Computed values

| Crystal | Symmetry | Functional | Result |
|---|---|---|---|
| CaAlSn₅ | R3̄m, no. 166 | DFT-r2SCAN | D_calc 5.01 g/cm3; E_hull (compound itself excluded from the hull) 43 meV atom⁻¹; cohesive energy per atom 3.33 eV/atom; density of states at the Fermi energy 0.12 per eV per atom |
| MnFe₃In₄O₁₂ | Pmma, no. 51 | r2SCAN+U+rVV10 | maximum local moment m_max 3.85 μB; volume magnetization μ_0M 0.00 T; energetic preference for ferromagnetism over the lowest-lying alternative ordering -185 meV per magnetic atom |
| CsBi₅Fe₆O₁₇ | C2, no. 5 | r2SCAN+rVV10 | shear modulus 22 GPa; Young's modulus E 56 GPa |
| Ti₂RuAl | P4/mmm, no. 123 | DFT-PBEsol | enthalpy of formation -0.49 eV/atom |
| V₂ZnSn₂ | I4/mmm, no. 139 | DFT-r2SCAN | enthalpy of formation 0.04 eV/atom |
| NiPd2Se | Cmcm | DFT-r2SCAN | B_0 127 GPa |
| PbCu₂O₄ | P4₂/mmc, no. 131 | DFT-r2SCAN | mean atomic volume 15.2 Å³/atom |
| SnMo₃SiN₅ | P3̄, no. 147 | r2SCAN+rVV10 | enthalpy of formation -0.73 eV/atom |